| compound | symmetry | system | theory | remark | result |
|---|---|---|---|---|---|
| NbN | I41md | (110) surface, 6.1 Å film | HSE06 hybrid DFT | - | VBM depth below vacuum 3.0 eV |
| Zr2TiN | Immm | (010) surface, 8.1 Å film | vdW-DF-C09 | - | work function Φ 2.8 eV |
| AlP₃ | - | (10-11)-oriented slab, ~10 Å thick, outermost Al replaced by Ga | BEEF-vdW | - | electron affinity (EA) 4.9 eV |
| wolframite indium tantalate | P2/c, no. 13 | C atom occupying an O lattice site (next to 1 In and 2 Ta), sublattice concentration 1/16 | HSE06 hybrid DFT | - | calculated maximum bandgap in the neighbourhood of the Fermi energy 2.361 eV; calculated E_gap (HOMO-LUMO) 2.361 eV; cell spin magnetic moment 2 Bohr magnetons; maximum local spin moment 1.165 Bohr magnetons |
| tetragonal InBi₃Te₄ | I4/mmm, no. 139 | neutral vacancy on the Te sublattice (next to 4 Bi and 2 In), calculated in a cell of 40 atoms | r2SCAN meta-GGA | doubtful | mean density of states in a window of roughly ±0.4 eV centred on E_F 0.393 states/eV per atom |
| tetragonal Mg₄CuO₅ | I4/mmm, no. 139 | Au atom occupying a Cu lattice site, sublattice concentration 1/5 | GGA-PBEsol | doubtful | energy of substitution 2.4 eV |
| tetragonal Sc₅SiTe₄ | I4/m, no. 87 | (100) face, 18.2 Å thick | r2SCAN meta-GGA | - | work function Φ 3.2 eV |
| tetragonal YCuBi₂ | P4/nmm, no. 129 | (101) face, 8.1 Å thick | HSE06 hybrid DFT | - | mean density of states in a window of roughly ±0.2 eV centred on E_F 0.119 states/eV per atom |
| orthorhombic RhPd₃Au₅ | Imm2, no. 44 | - | r2SCAN meta-GGA | - | mean density of states in a window of roughly ±0.4 eV centred on E_F 0.910 states/eV per atom |
| HfTa2TiSe8 | Cm | - | DFT-LDA | - | mean density of states in a window of roughly ±0.4 eV centred on E_F 0.432 states/eV per atom |
| YFe2GeP | I4mm | As substituting for P, 1 in 5 | PET-MAD-S 1.6 (machine-learned potential) | - | energy of substitution 0.9 eV |
| orthorhombic Ru₅Ni₆Co | Immm, no. 71 | - | GGA-PBEsol | - | mean density of states in a window of roughly ±0.4 eV centred on E_F 1.470 states/eV per atom; spin polarisation near the Fermi level -5.19 %; maximum local spin moment 1.389 Bohr magnetons |
| monoclinic MnCoPtNi₆ | Cm, no. 8 | - | BEEF-vdW | doubtful: it includes the strain energy of another functional's geometry | formation energy per atom 0.0 eV per atom |
| tetragonal Ag₈P | I4/mmm, no. 139 | (110) face, 12.1 Å thick | GGA-PBEsol | - | surface energy 1.2 J/m^2 |
| cubic ordered CrFe₂Al₀.₂₅Ga₀.₇₅ | P-43m, no. 215 | - | optPBE-vdW | doubtful | average volume per atom 12 Å³ per atom |
| monoclinic In₄N₃P | Pm, no. 6 | C atom occupying a N lattice site (site 2 of 3), sublattice concentration 1/12 | GGA-PBEsol | doubtful | cell spin magnetic moment 0.157 Bohr magnetons; maximum local spin moment 0.023 Bohr magnetons |
| trigonal ordered ZnSe₀.₃₇₅Te₀.₆₂₅ | P3m1, no. 156 | P atom occupying a Te lattice site (site 5 of 5), sublattice concentration 1/15 | r2SCAN meta-GGA | doubtful | calculated maximum bandgap in the neighbourhood of the Fermi energy 0.846 eV |
| Pd2SnSe3 | P-3m1 | (0001) surface, 10.0 Å film | GGA-PBEsol | - | mean density of states in a window of roughly ±0.2 eV centred on E_F 0.609 states/eV per atom |
| orthorhombic ordered W₀.₅Mo₀.₅SSe | Pmn2₁, no. 31 | Ga atom occupying a W lattice site, sublattice concentration 1/4 | r2SCAN+rVV10 | - | energy of substitution 4.2 eV |
| W2MoTe6 | P-6m2 | Nb substituting for Mo, 1 in 4 | HSE06 hybrid DFT | - | calculated maximum bandgap in the neighbourhood of the Fermi energy 0.982 eV; calculated E_gap (HOMO-LUMO) 0.000 eV |
| monoclinic MgNiF₅ | C2/c, no. 15 | - | r2SCAN+rVV10 | not the ground state | maximum local spin moment 0.891 Bohr magnetons |
| trigonal FeC₆Sn₂N₆ | P-3, no. 147 | 2D sheet, 1L | TM | doubtful: the result may have an error that comes from the set-up or the analysis | electron affinity (EA) 2.1 eV |
| Ni5Zn2As | I4/mmm | (100) surface, 3.6 Å film | r2SCAN+rVV10 | - | surface energy 2.0 J/m^2 |
| monoclinic Ga₇P₄As₃ | Cm, no. 8 | S atom occupying an As lattice site (site 2 of 3), sublattice concentration 1/9 | GGA-PBEsol | doubtful | energy of substitution 0.2 eV |
| VW | Fd-3m | (111) surface, 14.1 Å film | GGA-PBEsol | - | calculated bandgap 0.0 eV |
| Ca2RhZn3 | R-3m | - | DFT-LDA | - | mean density of states in a window of roughly ±0.4 eV centred on E_F 0.600 states/eV per atom |
| Ba2AuSb | P4/mmm | Ca substituting for Ba, 1 in 16 | r2SCAN meta-GGA | - | lattice parameter a 5.779 angstrom; unit-cell edge length c 4.176 angstrom; average distance from the dopant site to its 8 nearest neighbors 3.379 angstrom; relative change in mean atomic volume -1.597 % |
| hexagonal TiCoAl | P6₃/mmc, no. 194 | (10-10) face, 3.6 Å thick | r2SCAN meta-GGA | - | mean density of states in a window of roughly ±0.2 eV centred on E_F 1.025 states/eV per atom |
| trigonal Pd₆S | P-31c, no. 163 | - | HSE06 hybrid DFT | - | mean density of states in a window of roughly ±0.4 eV centred on E_F 0.384 states/eV per atom |
| cubic LiScPtGe | F-43m, no. 216 | - | HSE06 hybrid DFT | - | calculated maximum bandgap in the neighbourhood of the Fermi energy 1.354 eV; calculated E_gap (HOMO-LUMO) 1.354 eV |
| tetragonal FePt₂Ni | I-4m2, no. 119 | - | GGA-PBEsol | - | average volume per atom 13 Å³ per atom |
| tetragonal CsCo₂S₂ | I4/mmm, no. 139 | (100) face, 5.6 Å thick | GGA-PBEsol | - | nearest-neighbor distance averaged over all atoms 2.384 angstrom; separation of the film's two opposite outermost atomic planes 4.597 angstrom; shortest interatomic distance 2.058 angstrom |